Formula, System, Theory, Remark, Segregation energy from the same defect in bulk WSi2 (negative if bound) [eV]
diffusion of the Si self-interstitial along the coincidence interface of tetragonal WSi2(110) with Ti-terminated TiN(111), "4:9 surface unit cells, twist angle 0.2°, in-plane strain in TiN of 1.2% and 0.4%", GGA-PBEsol, the same calculation in r2SCAN missed its lab check; an idealized interface, -2.59
diffusion of the pair of substitutional Al and a vacancy on Si sites along the (103)[010] symmetric tilt grain boundary in C11b WSi2, -, r²SCAN, not checked against measurements, -1.50